cubic MgLaCu2 (space group #225), +1.2% biaxial strain in the (111) plane
functional: PET-OMAD-S (machine-learned potential)
cell volume per atom: 20 Å3/atom

trigonal ZrTaC2 (space group #164)
functional: r2SCAN+rVV10
cell volume per atom: 12 Å3/atom

trigonal RuCu2Al3 (space group #164)
functional: r2SCAN+SOC
cell volume per atom: 13 Å3/atom

tetragonal Ti3AuZn2 (space group #99)
functional: HSE03
cell volume per atom: 16 Å3/atom

monoclinic La3SbBiAs (space group #15), at 0.5 GPa
functional: HISS+SOC
cell volume per atom: 33 Å3/atom

monoclinic Cd2Sn2AsP3 (space group #5)
functional: PBEsol
cell volume per atom: 26 Å3/atom

hexagonal NaAgTe (space group #194)
functional: SevenNet-0 (machine-learned potential)
cell volume per atom: 27 Å3/atom

orthorhombic Ca2Pt2Ga (space group #71)
functional: PET-MAD-S 1.6 (machine-learned potential)
cell volume per atom: 21 Å3/atom